Calculations on the initial uptake of bis(ethylcyclopentadienyl)ruthenium after the inhibitor ethanol (100 Pa; a full layer wherever it stays) on bare Mo(110) vs. methylated amorphous SiO2 standing in for SiOCH, σ(Si-CH3) = 2.8 nm⁻², σ(OH) = 1.4 nm⁻² (gas-phase precursor at a pressure of 10 Pa) with transition-state theory on rev-vdW-DF2//r2SCAN+rVV10 (no better than guessing on published processes) (remark: this method missed its lab check on sticking probabilities; first steps on ideal surfaces, not a film's selectivity; one patch of a glass that a learned potential made; the limits are for a further step that takes 1 s or no time; the slab may have a lower form; this approach missed its lab check on selectivity; uptake on Mo(110) is rough; uptake on SiOCH is rough) yield a lower limit of log10 r_uptake(Mo(110)) − log10 r_uptake(SiOCH) at 150 °C of 6.2 and an upper limit of log10 of the uptake rate on Mo(110) over that on SiOCH at 150 °C of 9.2.